Computed values

We ran HSE06 on r2SCAN geometries on an O atom (bonded to 2 Ga and 1 Zn at 1.83 to 2.07 Å) in a-Ga-Zn-O (cation ratio Ga:Zn = 5:1) (quenched structure 3, no defects) (remark: such values missed their lab check; a learned potential made the glass) and found that its ¹⁷O C_Q is 4.93 MHz.